## In-Ga-O in the amorphous phase (In:Ga at. ratio 2:1), O atom (bonded to 3 In and 1 Ga; 3.97 Å from the defect) at an O vacancy (charge +2; the missing O was bonded to 4 In; nearest metals In at 2.2 Å, In at 2.4 Å, In at 2.6 Å, In at 2.7 Å and In at 3.5 Å)
HSE06 on r2SCAN geometries results
remark: such values missed their lab check; a learned potential made the glass
¹⁷O quadrupole coupling constant (C_Q): -1.17 MHz